Simulation summary

Formula, Symmetry, Case, Functional, Remark, Hole mass (harmonic mean over directions) [m_e]
TiSiO4 (titanium orthosilicate), "I-4m2, No. 119", -, PW91, doubtful, 4.746
CsKTe3, "Cmc21, No. 36", -, PBE+D3, -, 0.973
PbSe (lead selenide), -, isolated sheet, revTPSS, -, 0.134